First-principles data

transition-state theory on CCSD(T)//PBE0-D3(BJ) predicts that the gas-phase reaction AlCl2(NEtMe) → AlCl2(NHMe) + C2H4 (remark: not checked against measurements) has a log10 k_uni (s⁻¹) in the high-pressure limit at 200 °C of -21.8, a log10 k_uni (s⁻¹) in the high-pressure limit at 300 °C of -15.7 and a log10 k_uni (s⁻¹) in the high-pressure limit at 400 °C of -11.4.
transition-state theory on r2SCAN-D4//PBE0-D3(BJ) gives the gas-phase reaction Ga(NEtMe)3 → GaH(NEtMe)2 + MeN=CHMe (remark: not checked against measurements) a log10 k_uni (s⁻¹) in the high-pressure limit at 200 °C of -3.5, a log10 k_uni (s⁻¹) in the high-pressure limit at 300 °C of -0.6 and a log10 k_uni (s⁻¹) in the high-pressure limit at 400 °C of 1.4.